Calculated properties

DFT (PBE) run on CaMgGe₂Si₂(112̄0) in #160, thickness t = 7.7 Å finished: ionization potential = 3.97 eV